Q: What does r2SCAN+rVV10 give for CsNaCdCl4 (cesium sodium cadmium chloride) [P21/m]?
A: The nearest neighbours (Cd–Cl) is 2.43 Å, the nearest neighbours (Na–Cl) is 2.69 Å and the nearest neighbours (Cs–Cl) is 3.39 Å.